[r2SCAN+rVV10] Se2 W1 (P63/mmc, No. 194), polytype 2H, tensile axis [10-10], other σ_ij = 0: lowest normal-mode frequency of a small supercell at tensile strain ε = 25% (centre-of-mass translations omitted, negative for an unstable mode) = 0.37 THz
[DFT-r2SCAN] B1 P1 (F-43m, No. 216), stretched along [100], otherwise unconstrained (remark: past the first instability in r2SCAN): lowest normal-mode frequency of a small supercell at tensile strain ε = 30% (centre-of-mass translations omitted, negative for an unstable mode) = 1.99 THz
[DFT-r2SCAN] PtCoO2 (R-3m), delafossite structure, in shear on (0001) along [0-110], other stresses relaxed (remark: run without spin, though a magnetic state lies lower at the highest stress): frequency of the softest non-translational phonon mode in a small supercell under 35% shear strain (negative values denote imaginary modes) = 2.84 THz
[r2SCAN+rVV10] S2 Zr1 (P-3m1, No. 164), 1T phase, slip plane (0001), shear direction [2-1-10], remaining stresses relaxed to zero (remark: the indices depend on the axes' setting, which may be turned 180° about c from the usual one): frequency of the softest non-translational phonon mode in a small supercell under 7% shear strain (negative values denote imaginary modes) = 1.69 THz
[DFT-r2SCAN] Al1 Ru1 (Pm-3m, No. 221), stretched along [210], otherwise unconstrained (remark: past the first instability in r2SCAN): lowest normal-mode frequency of a small supercell at tensile strain ε = 17.5% (centre-of-mass translations omitted, negative for an unstable mode) = -0.87 THz
[DFT-r2SCAN] Ni1 Si2 (Fm-3m, No. 225), fluorite structure, (001)[100] shear, other stress components relaxed: frequency of the softest non-translational phonon mode in a small supercell under 17.5% shear strain (negative values denote imaginary modes) = 2.67 THz
[DFT-r2SCAN] ZrB2 (P6/mmm), AlB2-type structure, in tension along [2-1-10], other stresses relaxed (remark: past the first instability in r2SCAN): lowest normal-mode frequency of a small supercell at tensile strain ε = 12.5% (centre-of-mass translations omitted, negative for an unstable mode) = 2.88 THz, lowest normal-mode frequency of a small supercell at tensile strain ε = 20% (centre-of-mass translations omitted, negative for an unstable mode) = -10.23 THz
[DFT-r2SCAN] Al2 Pt1 (Fm-3m, No. 225), fluorite structure, (110)[1-10] shear, other stress components relaxed (remark: past the first instability in r2SCAN): frequency of the softest non-translational phonon mode in a small supercell under 14% shear strain (negative values denote imaginary modes) = 1.10 THz, frequency of the softest non-translational phonon mode in a small supercell under 17.5% shear strain (negative values denote imaginary modes) = -0.61 THz, frequency of the softest non-translational phonon mode in a small supercell under 28% shear strain (negative values denote imaginary modes) = -2.02 THz, frequency of the softest non-translational phonon mode in a small supercell under 42% shear strain (negative values denote imaginary modes) = -3.31 THz
[DFT-r2SCAN] C1 W1 (P-6m2, No. 187), WC structure, uniaxial tensile stress along [0001] superimposed on a constant 8 GPa hydrostatic pressure, stress and strain measured from the pressurized state: lowest normal-mode frequency of a small supercell at tensile strain ε = 10% (centre-of-mass translations omitted, negative for an unstable mode) = 3.24 THz, lowest normal-mode frequency of a small supercell at tensile strain ε = 12.5% (centre-of-mass translations omitted, negative for an unstable mode) = 3.06 THz
[DFT-r2SCAN] Al2 Mg1 O4 (Fd-3m, No. 227), spinel, [100] tension, all other stress components relaxed: lowest normal-mode frequency of a small supercell at tensile strain ε = 12.5% (centre-of-mass translations omitted, negative for an unstable mode) = 4.84 THz, lowest normal-mode frequency of a small supercell at tensile strain ε = 15% (centre-of-mass translations omitted, negative for an unstable mode) = 1.05 THz
[DFT-r2SCAN] Al3Sc (Pm-3m), L12 structure, under a constant hydrostatic pressure of 4 GPa, in tension along [111], other stresses relaxed, stress and strain counted from the hydrostatic state: lowest normal-mode frequency of a small supercell at tensile strain ε = 10% (centre-of-mass translations omitted, negative for an unstable mode) = 3.71 THz, lowest normal-mode frequency of a small supercell at tensile strain ε = 15% (centre-of-mass translations omitted, negative for an unstable mode) = 1.88 THz
[r2SCAN+rVV10] SnS2 (P-3m1), 1T polytype, in shear on (0001) along [-1100], other stresses relaxed (remark: the indices depend on the axes' setting, which may be turned 180° about c from the usual one): frequency of the softest non-translational phonon mode in a small supercell under 10.5% shear strain (negative values denote imaginary modes) = 1.68 THz
[DFT-r2SCAN] Ru (Fm-3m, No. 225), (111)[11-2] shear with a fixed superimposed hydrostatic pressure of 8 GPa, other stresses relaxed to their hydrostatic values, stress and strain in excess of the hydrostatic preload: frequency of the softest non-translational phonon mode in a small supercell under 7% shear strain (negative values denote imaginary modes) = 2.51 THz
[DFT-r2SCAN] In1 P1 (F-43m, No. 216), pulled along [100] under a steady isostatic pressure of 4 GPa, otherwise free to deform, stress and strain zeroed after pressurization (remark: past the first instability in r2SCAN): lowest normal-mode frequency of a small supercell at tensile strain ε = 25% (centre-of-mass translations omitted, negative for an unstable mode) = 1.30 THz